Calculated properties

[HSE06] BaZrAs2 [P63/mmc]: density of states within about 0.2 eV of the Fermi level = 0.124 states/eV per atom, shear modulus (Hill average) = 41.02 GPa, Young's modulus (Hill average) = 102.3 GPa, elastic constant C11 = 106.3 GPa, elastic constant C12 = 41.55 GPa, elastic constant C13 = 45.81 GPa
[r²SCAN+rVV10] ScRuNiGa [F4̄3m, cubic]: density of states within about 0.2 eV of the Fermi level = 0.252 states/eV per atom, mean Fermi velocity = 3.922 10⁵ m/s
[HSEsol] Ge4AsP3 [I4mm], at 3 GPa: density of states within about 0.2 eV of the Fermi level = 0.201 states/eV per atom
[HSE06] Ag₆Al [C2/m, monoclinic]: density of states within about 0.2 eV of the Fermi level = 0.238 states/eV per atom
[HSE03+SOC] body-centered cubic niobium metal, +1.5% uniaxial strain along [001]: density of states within about 0.2 eV of the Fermi level = 1.352 states/eV per atom, mean Fermi velocity = 6.227 10⁵ m/s
[r²SCAN+rVV10] CaNi₃B [P4mm, tetragonal]: density of states within about 0.2 eV of the Fermi level = 0.490 states/eV per atom
[rSCAN] La2Sc2Sn2N [I4/mmm], on the lattice of La2Sc2Ge2N: density of states within about 0.2 eV of the Fermi level = 0.739 states/eV per atom
[r²SCAN+rVV10] Sn₂SSeTe₂ [R3m, rhombohedral]: density of states within about 0.2 eV of the Fermi level = 0.596 states/eV per atom
[LDA] NbGe [P6₃/mmc, hexagonal], on the lattice of HfGe: density of states within about 0.2 eV of the Fermi level = 0.986 states/eV per atom, mean Fermi velocity = 4.194 10⁵ m/s
[r2SCAN] Pd₅AgS [P4/mmm, tetragonal], on the lattice of Pd5AgSe (remark: doubtful): density of states within about 0.2 eV of the Fermi level = 0.530 states/eV per atom
[r2SCAN] WCo2Ni [P4/mmm] (remark: doubtful: the average over energy may be far from the value at the Fermi level itself, and can even change the other way): density of states within about 0.2 eV of the Fermi level = 0.501 states/eV per atom
[HSE06] Ba₂PdAuP₂ [P6̄m2, hexagonal] (remark: doubtful: the average over energy may be far from the value at the Fermi level itself, and can even change the other way): density of states within about 0.2 eV of the Fermi level = 0.171 states/eV per atom
[r2SCAN] CoNiB2 [Amm2], at 8 GPa: density of states within about 0.2 eV of the Fermi level = 0.468 states/eV per atom, mean Fermi velocity = 3.606 10⁵ m/s, Drude plasma energy (mean over directions) = 5.109 eV, resistivity times mean free path, ρλ (mean over directions) = 7.883 10⁻¹⁶ Ω m²
[SCAN] Sc₂RuAl [P4/mmm, tetragonal], at 1.5 GPa: density of states within about 0.2 eV of the Fermi level = 0.388 states/eV per atom, mean Fermi velocity = 5.187 10⁵ m/s
[HSEsol] GdFe₂ [Fd3̄m, cubic] (remark: not the ground state): density of states within about 0.2 eV of the Fermi level = 0.657 states/eV per atom, spin polarisation near the Fermi level = -51.04 %, largest spin moment on one atom = 6.546 μB
[OFR2] VB (vanadium monoboride) [I4₁/amd, tetragonal]: density of states within about 0.2 eV of the Fermi level = 0.336 states/eV per atom
[HSE06] CaAuGe [P6₃/mmc, hexagonal], on the lattice of CaPtGe: density of states within about 0.2 eV of the Fermi level = 0.615 states/eV per atom
[PBEsol] B2 rhodium aluminide [Pm3̄m, cubic], +2% biaxial strain in the (111) plane: density of states within about 0.2 eV of the Fermi level = 0.318 states/eV per atom, mean Fermi velocity = 5.130 10⁵ m/s, energy relative to the unstrained cell = 12.69 meV/atom, mean in-plane stress, positive in tension = 7.593 GPa
[MS-PBEl] ZnZr₃ [Pmmn, orthorhombic], on the lattice of MgZr3: density of states within about 0.2 eV of the Fermi level = 0.999 states/eV per atom
[r²SCAN+SOC] ScNb₂Mn₃ [P4/mmm, tetragonal] (remark: doubtful: the cells may be in different spin or electronic states, so their differences needn't come from the stated change): density of states within about 0.2 eV of the Fermi level = 1.035 states/eV per atom, largest spin moment on one atom = 2.795 μB, largest orbital moment on one atom, in size = 0.018 μB
[PBEsol] TaNbMo6 [P4/mmm], +2% biaxial strain in the (100) plane: density of states within about 0.2 eV of the Fermi level = 0.501 states/eV per atom, energy relative to the unstrained cell = 15.31 meV/atom, mean in-plane stress, positive in tension = 7.604 GPa
[TM] PdO₂F [C222₁, orthorhombic], on the lattice of NiO2F: density of states within about 0.2 eV of the Fermi level = 0.381 states/eV per atom
[GAM] CaAuSi [P4/nmm, tetragonal], on the lattice of CaRhSi: density of states within about 0.2 eV of the Fermi level = 0.499 states/eV per atom
[PBEsol] MgYPdAg [F-43m]: density of states within about 0.2 eV of the Fermi level = 0.628 states/eV per atom, mean Fermi velocity = 6.065 10⁵ m/s, shear modulus (Hill average) = 20.51 GPa, Young's modulus (Hill average) = 57.00 GPa, elastic constant C11 = 113.2 GPa, elastic constant C12 = 72.40 GPa